When a pair made of a substitutional Pt atom and H at an interstitial site in diamond cubic elemental silicon (charge 0, spin 1/2, about Cs symmetry, nucleus: Si with 4 Si at 2.33 to 2.36 Å, 3.91 Å from the atom with the most spin, mean of 2 alike) is calculated with DFT-HSE06 (remark: the isotropic part lacks core polarization), the A_iso(²⁹Si) is -13.6 MHz and the anisotropic ²⁹Si hyperfine constant b (A∥ = a + 2b) is -4.06 MHz.